DFT results

crystal & space group & theory & result & lab value \\
\hline
LaO3 & Cmcm & r2SCAN meta-GGA & density ρ 5.76 g/cc; E_hull (compound itself excluded from the hull) 59 meV per atom; cohesion energy 5.42 eV per atom & - \\
O4ReSr & I4_1/a & r2SCAN meta-GGA & density ρ 6.31 g/cc; E_hull (compound itself excluded from the hull) 5 meV per atom; cohesion energy 5.82 eV per atom & - \\
delafossite silver ferrite & R-3m & r2SCAN+U & density ρ 6.51 g/cc; E_hull (compound itself excluded from the hull) -30 meV per atom & density 6.39 g/cm³ (delafossite, single crystal, Berman balance in toluene) \\
CoNi3 & R-3m & r2SCAN meta-GGA & density ρ 9.25 g/cc; E_hull (compound itself excluded from the hull) 16 meV per atom; cohesion energy 4.67 eV per atom; density of states at the Fermi level 1.03 per eV per atom & - \\